DFT results

With TPSS, we obtain for ordered ScSe0.5Te0.5 (R3m) a heat of formation of -1.39 eV per atom. With HSE06, we obtain for scandium sesquiselenide (Immm) a theoretical band gap of 1.49 eV. As measured, Sc2Se3 (Fddd) has a band gap of 2.13 eV. Calculations on InMnVF6 (P312) with r2SCAN (remark: doubtful: the run may have ended in a false, metastable or unconverged electronic or spin state) yield a heat of formation of -2.77 eV per atom. Calculations on NiAg3 (I4/mmm) with r2SCAN+rVV10 yield a theoretical band gap of 0.00 eV. With PBEsol, we obtain for KLi2Sb (Fm-3m) (remark: doubtful) a mean phonon thermal conductivity κph at 300 K, excluding phonon-isotope scattering of 1.770 W/mK. Calculations on CsSnSb (P3m1) with PET-MAD-S 1.6 (machine-learned potential) yield a volume of 41.7 A^3/atom. With PBEsol, we obtain for ScCo3Al4 (Im-3m) a density of states N(E) averaged over approximately EF ± 0.4 eV of 0.903 states/eV per atom, a spin polarisation of the electronic states near the Fermi level of 1.62 %, a shear modulus (VRH average) of 50.45 GPa, an isotropic Young's modulus in the Voigt–Reuss–Hill (VRH) scheme of 135.2 GPa, an ω_max(Γ) of the simulation cell of 491.5 cm^-1 and a maximum local spin moment of 0.212 μB. Calculations on CdCN2 (I-42d) with PET-OMat-S (machine-learned potential) yield a shear modulus (VRH average) of 8.36 GPa, an isotropic Young's modulus in the Voigt–Reuss–Hill (VRH) scheme of 23.69 GPa, an elastic tensor component C11 of 44.40 GPa, an elastic tensor component C12 of 37.52 GPa, an elastic tensor component C13 of 55.62 GPa and an elastic tensor component C33 of 125.8 GPa.